First-principles data

amorphous In-Ga-Zn oxide (In:Ga:Zn = 1:2:1), Zn atom (bonded to 5 O; 3.44 Å from the defect) at an O vacancy holding one H (charge +1; as H on metal; the missing O was bonded to 1 In, 2 Ga and 1 Zn; nearest metals Zn at 1.9 Å, In at 2.0 Å, Ga at 2.4 Å, Ga at 2.9 Å and Ga at 3.2 Å) | r2SCAN (remark: not checked against measurements; a learned potential made the glass; includes a lasting rearrangement of the glass; without the cell's charged background, about 0.2 eV higher per unit of positive charge; with the core hole its sign may differ) | initial-state ΔBE(Zn 1s) vs. the Zn mean in the defect-free film 0.05 eV | initial-state chemical shift of the Zn 1s XPS binding energy from the same atom's defect-free value 0.17 eV
second transition state in the aqueous cleavage of the Si-O bond of SiH(OH)2-OSiH3 (a cluster model of hydrogen silsesquioxane) by H3PO4, 3 further explicit waters, etchant at 1 mol/L, associative path; at this point: H transfer | B3LYP-D4/C-PCM | interatomic distance r(Si-O) for the bond to the departing group 1.849 Å | imaginary frequency (absolute value) 470 1/cm
polar orthorhombic HfO2 (space group 29) with cation-site Lu at 6.25% and compensating O vacancies on 1.56% of the O sublattice, stress-free, one quasi-random Hf30Lu2O63 cell, single domain, axis 1 the long one and 3 along the polarization as counted from fluorite | PBEsol (remark: not checked against measurements) | piezoelectric tensor element e33 -1.21 C/m2 | piezoelectric tensor element e31 -1.30 C/m2 | piezoelectric tensor element e32 -1.29 C/m2 | piezoelectric tensor element e15 -0.18 C/m2 | piezoelectric tensor element e24 0.65 C/m2
clean Si(111)-2×2 with adatoms, band of the wag of SiH2 bonded to C and Si (mixed with the rock of CH3 bonded to Si; Si-C stretch of CH3 bonded to Si; one mode per cell) at the reacting site after the step SiH3CH3(g) → SiH2CH3* + H* (at an adatom and the nearest rest atom (bare Si and bare Si)), 1.5 nm² cell | r2SCAN+rVV10 (remark: not checked against measurements; this method's intensities are noisy on Si and Ge, and weak ones by twofold or more; the product may have lower forms) | infrared intensity per cell for polarization perpendicular to the surface 3.5 km/mol
CoSi2(110) slab with one Ru atom substituted at the Si site 1.9 Å below its Co/Si-terminated surface | rev-vdW-DF2 (remark: this method missed its lab check on pure metals) | Ru_Si defect formation energy with chemical potentials from solid Ru and solid Si 0.95 eV | energy change on moving the impurity to this site from an equivalent site 3.8 Å below the surface 0.10 eV
amorphous phase of Al2SiO5, reaction Si-O + H2O → Si-OH + H-O of one molecule with one Si-O bond, at one 1.66 Å bond picked as typical, with the attacked Si bonded to 4 O, and the leaving O to 1 Si and 2 Al at angles of 106° and 116° to the bond | transition-state theory on r2SCAN+rVV10 (remark: not checked against measurements; a learned potential made the glass; other bonds change too; the search is unsure in glasses with a metal; the highest of 2 saddles; rough, as the saddle's unstable mode wasn't resolved; the attacked bond doesn't fully break; a higher saddle may lie on the way; no tunnelling or back reaction) | log₁₀ of the pseudo-first-order rate constant per bond in s⁻¹, in equilibrium with gas at 1 bar and 400 °C -4.6 | log₁₀ of the pseudo-first-order rate constant per bond in s⁻¹, in equilibrium with gas at 1 bar and 900 °C -0.5
methyl-terminated OSG (SiCOH) with Me/Si = 1.0 (Si22C22O33H66 cell), one CH4 molecule, at one cell's bottleneck, centred 1.76 Å from the nearest atom of the undisturbed glass, closest contact H to H 2.08 Å | rev-vdW-DF2 on r2SCAN+rVV10 geometries (remark: not checked against measurements; the glass is a bond-switching model; the gas only turns or shifts at the saddle; a lower path may be missing; the top is approximate, as no saddle converged) | activation energy of permeability (peak of the lowest-barrier path across the glass, gas-phase reference) 0.61 eV | diffusion activation energy ED (maximum along the most favourable pathway through the glass, measured from the most stable site) 0.84 eV
an O vacancy near the interface of Si4O5N2 on Si(001), 0.3 Å into the amorphous Si4O5N2 from interface 1, at a site bonded to 2 Si | r2SCAN (remark: one site in one model; shallow levels aren't counted) | stable charge state throughout the Si band gap 0.00 e
3C-CSi in F-43m, #216, oxygen-vacancy pair (O_C–V_Si), 3C polytype, charge +1, spin 3/2, about C3v symmetry, nucleus: Si with 4 C at 1.88 to 1.89 Å, 4.61 Å from the atom with the most spin, mean of 6 alike | PBEsol on HSE06 geometries (remark: a state with opposed spins is lower; not HSE06's ground state) | net unpaired spin inside the atomic Voronoi polyhedron 0.008 electrons
OH-terminated monoclinic ZrO2(-111) (4.5 bridging OH nm⁻²), band of the bend of OH bonded to two Zr (the highest in wavenumber of 4 such; one mode per cell) at the reacting site after the step O-H* + MoO2Cl2 → O-MoO2Cl* + HCl, 1.3 nm² cell | rev-vdW-DF2 (remark: such values missed their lab check in r2SCAN+rVV10; the product may have lower forms) | harmonic frequency ω 841 1/cm
monoclinic HfO2, space group P21/c, with Ce substituted on 12.5% of the cation sublattice, clamped to the polar phase's (111) plane at 0% biaxial strain, in its own lowest orientation, one quasi-random Hf28Ce4O64 cell | PBEsol (remark: not checked against measurements; the monoclinic phase is strongly distorted) | pseudocubic short-axis length 5.089 Å | middle pseudocubic lattice parameter 5.199 Å | maximum pseudocubic lattice parameter 5.405 Å
wurtzite ZnO doped with 25% Cd on the cation sites, stress-free, one quasi-random Zn36Cd12O48 cell | r2SCAN+rVV10 (remark: this method missed its lab check) | ε∞ (E ⊥ c) 5.05 | ε∞ (E ∥ c) 5.06